DFT results

Crystal, System, Theory, Remark, Isotropic ²⁰⁹Bi hyperfine coupling a [MHz], b for ²⁰⁹Bi (A∥ = a + 2b) [MHz]
diamond cubic silicon, "pair made of substitutional bismuth and substitutional sulfur (Bi_Si–S_Si), charge 0, spin 1/2, about Cs symmetry, nucleus: Bi with 3 Si at 2.62 Å, part of the defect, 3.82 Å from the atom with the most spin", r²SCAN on HSE06 geometries, "probably depends on the cell's size; rough, as it's sensitive to the k-mesh; the isotropic part lacks core polarization", 476, 1.86